compound & method & remark & result \\
\hline
R3m InGaZnO4(11-20) on Pnma LaAsTe(001) & r2SCAN+rVV10 & - & interfacial work of separation 1.40 J/m^2; closest atomic contact across the interface 2.30 Å; interfacial dipole shift -0.0144 eV \\
Bi2Se3/ZrNCl heterobilayer & r2SCAN+rVV10 with HSE06 band edges & this method failed a lab check: barrier for holes & valence band offset ΔE_v (positive if lower in Bi2Se3) -1.07 eV \\
Pt (111)/NdAlO3 (0001) interface & r2SCAN+rVV10 with HSE06 band edges & this method failed a lab check: a barrier's change between two metals on one substrate; 4f levels left out & electron Schottky barrier 2.59 eV; hole Schottky barrier 3.09 eV \\
AuBr (001)/Si (100) heterostructure & r2SCAN+rVV10 with HSE06 band edges & - & valence band offset ΔE_v (positive if lower in Si) -0.285 eV; conduction band offset ΔE_c (positive if lower in Si) 1.10 eV \\
Pt (111) deposited on Ta5Ge3 (101) & r2SCAN+rVV10 & - & interfacial work of separation 5.39 J/m^2; closest atomic contact across the interface 2.48 Å; contact potential across the interface 1.81 eV \\
Cu2ZnGeS4 (103) deposited on CuInS2 (103), coincidence cell 2 & r2SCAN+rVV10 & - & interfacial work of separation 1.58 J/m^2; closest atomic contact across the interface 2.28 Å; interfacial dipole shift -0.382 eV \\
Pm-3m KZnF3(110) on P42/mnm SnO2(110), fit 2 & r2SCAN+rVV10 with HSE06 band edges & - & valence band offset ΔE_v (positive if lower in SnO2) -1.20 eV; conduction band offset ΔE_c (positive if lower in SnO2) 2.32 eV \\
Cu (001) on a W-terminated WC (0001) substrate & r2SCAN+rVV10 & - & interfacial work of separation 4.39 J/m^2; W_ad (capped at 2γ_metal) 4.04 J/m^2; contact angle θ 0 °; separation between the metal and substrate slabs 2.14 Å \\
W3Tl on top of a-SiO2 & r2SCAN & a learned potential made the glass & effective gate work function φ_m,eff 4.10 eV; workfunction of the detached gate metal 4.07 eV; unrelaxed W_sep 0.304 J/m^2 \\
InOBr on ZrNBr & r2SCAN+rVV10 with HSE06 band edges & - & conduction band offset ΔE_c (positive if lower in ZrNBr) 0.0955 eV \\
SrZn2As2 (10-11) deposited on orthorhombic CsPbBr3 (010) & r2SCAN+rVV10 & - & interfacial work of separation 0.551 J/m^2; closest atomic contact across the interface 2.69 Å; interfacial dipole shift -0.957 eV \\
SrSiO3 (100)/Ba2HfS4 (001) heterostructure, coincidence cell 2 & r2SCAN+rVV10 with HSE06 band edges & - & valence band offset ΔE_v (positive if lower in Ba2HfS4) -2.35 eV; conduction band offset ΔE_c (positive if lower in Ba2HfS4) 2.49 eV \\
Co2Si (100) deposited on AuSn4 (001) & r2SCAN+rVV10 & - & interfacial work of separation 2.86 J/m^2; closest atomic contact across the interface 2.46 Å; contact potential across the interface -0.269 eV \\
P41212 Ti5Si4(001) on Fm-3m TiN(100) & r2SCAN+rVV10 & - & interfacial work of separation 2.46 J/m^2; closest atomic contact across the interface 1.90 Å; contact potential across the interface 0.740 eV \\
Pt3W on top of a-SiO2 & r2SCAN with HSE06 band edges & a learned potential made the glass; doubtful & hole Schottky barrier 4.39 eV \\
P63/mmc PtSb(10-10) on P63/mmc PtSn(10-10) & r2SCAN+rVV10 & - & interfacial work of separation 2.17 J/m^2; closest atomic contact across the interface 2.73 Å; contact potential across the interface 0.0761 eV \\